Computed values

| crystal | symmetry | system | method | remark | result |
|---|---|---|---|---|---|
| MgMnAu₁₄ | P4/mmm, No. 123 | neutral Oᵢ center, 32-atom supercell, referenced to the pure elements | GGA-PBEsol | doubtful: the cell's symmetry or starting geometry may have kept it from a lower structure | defect formation enthalpy ΔHf 1.29 eV |
| MgBe₂P₂(11-20) | P-3m1, No. 164 | 5.4 Å thin film | HSE | - | E_vac − E_CBM 4.34 eV |
| Hf5Fe4Zn | P4/mmm | (110) surface, 4.4 Å film | r²SCAN | - | E_surf 2.21 J m-2 |
| Al4PAsSb2 | Amm2 | C substituting for P, 1 in 4 | MACE-MPA-0 (machine-learned potential) | - | energy of substitution 2.02 eV |